Within r²SCAN, CaBe4CN2 in R-3m is found to have a formation energy per atom of -0.84 eV atom⁻¹. Co2ZnSi in Fm-3m was studied in r²SCAN, where its bulk modulus equals 214 GPa. Li4Mn(O2)3 in R3c was studied in PBE0, where its formation energy per atom equals -1.26 eV atom⁻¹. Within r²SCAN+rVV10, CsKAg4Te2Se in C2/m is found to have a calculated density of 6.04 g cm⁻³, a formation energy with respect to competing phases of 20 meV/atom and a crystal binding energy relative to isolated atoms of 3.02 eV atom⁻¹. Within r²SCAN, Cr3Rh5 in Amm2 is found to have a formation energy per atom of -0.15 eV atom⁻¹. K2Na4Co2O5 in P42/mnm was studied in r²SCAN+U, where its net magnetic moment μ equals 0.00 μ_B/atom. A (11-22)-oriented surface of SrCO3 in P63/mmc was studied in r²SCAN, where its ionization energy equals 5.20 eV. AgNbO3 in Pm-3m was studied in G0W0 with spin-orbit coupling, where its calculated band-gap energy equals 2.68 eV. When AgNbO3 (phase not stated) is measured, the band gap is 2.9 eV. Within r²SCAN+rVV10, a (11-1)-oriented surface of Cs4ON10 in C2 is found to have an E_surf of 0.28 J m-2. MgFeInO4 in R3m was studied in r²SCAN+U, where its formation energy per atom equals -2.15 eV atom⁻¹. Al12O17 in Cmcm was studied in HSE06, where its calculated band-gap energy equals 3.17 eV. Within r²SCAN, CoTe in C2/m is found to have a formation energy per atom of -0.01 eV atom⁻¹. Measurements on CoTe (NiAs type, P63/mmc) find a formation enthalpy of -37.6 kJ/mol (298 K). Within r²SCAN, Ba3Gd4O9 in R32 (remark: the magnetic order is undecided) is found to have a net magnetic moment μ of 0.00 μ_B/atom. Within r²SCAN, AuSbO4 in C2/c is found to have a calculated density of 8.06 g cm⁻³ and a crystal binding energy relative to isolated atoms of 3.74 eV atom⁻¹. Nd2Tb4O8(O2) in C2/m was studied in r²SCAN, where its V/N equals 14.1 Å³/atom. A (10-14)-oriented surface of Cr2GeC in P63/mmc (spin polarization neglected) was studied in PBEsol, where its E_surf equals 2.03 J m-2. Fe in Im-3m (spin polarization neglected) was studied in r²SCAN, where its calculated density equals 9.14 g cm⁻³, its crystal binding energy relative to isolated atoms equals 3.61 eV atom⁻¹ and its total density of states (TDOS) at EF equals 2.646 per eV per atom. Experimentally, Fe (Im-3m) has a density of 7.874 g/cm³ (at STP). Experimentally, Fe (bcc, Im-3m) has a cohesive energy of 418 kJ/mol. Within DD-RSH-CAM, antifluorite K2O is found to have a calculated excess of the smallest direct bandgap over the fundamental bandgap at the DD-RSH-CAM level of 0.50 eV. Within r²SCAN+U, Li2MgIn2VO6 in C2/m is found to have a shear modulus of elasticity of 70 GPa and an E of 178 GPa. NiSc2O4 in P-1 was studied in r²SCAN+U, where its calculated density equals 4.58 g cm⁻³. Within r²SCAN, CaMn3Pd2 in P6/mmm is found to have a net magnetic moment μ of 0.00 μ_B/atom. Within r²SCAN+U, Cu3V2O8 in R-3m is found to have a bulk modulus of 124 GPa. In experiments on Cu3V2O8 (phase not stated), the bulk modulus is 52 GPa. BiNiO2F in Cm was studied in r²SCAN+rVV10, where its net magnetic moment μ equals 0.00 μ_B/atom. Zr2PtSb4 in Pbam was studied in r²SCAN+rVV10, where its V/N equals 24.8 Å³/atom. Within r²SCAN, TaCrC in Pmmn is found to have a net magnetic moment μ of 0.00 μ_B/atom. MgReN3 in P21 was studied in r²SCAN, where its calculated density equals 4.75 g cm⁻³ and its crystal binding energy relative to isolated atoms equals 5.07 eV atom⁻¹. Within HSE06, KMnO2 in I-42d is found to have a mean altermagnetic spin-splitting energy calculated with the HSE06 hybrid functional of 0.023 eV. Within r²SCAN+rVV10, Ba4CuAlSb4 in I222 is found to have a formation energy per atom of -1.02 eV atom⁻¹. Within r²SCAN+rVV10, RuIr2O7 in P42/mnm (remark: the magnetic order is undecided) is found to have a net magnetic moment μ of 0.07 μ_B/atom. La2Zn2BN3 in C2/m was studied in r²SCAN, where its net magnetic moment μ equals 0.00 μ_B/atom. TiAlSi2C3N in P3m1 was studied in HSE06, where its calculated band-gap energy equals 0.82 eV. ZrZnBi2 in I4/mcm was studied in r²SCAN+rVV10, where its calculated density equals 9.95 g cm⁻³, its formation energy with respect to competing phases equals 224 meV/atom, its crystal binding energy relative to isolated atoms equals 3.28 eV atom⁻¹ and its total density of states (TDOS) at EF equals 0.21 per eV per atom.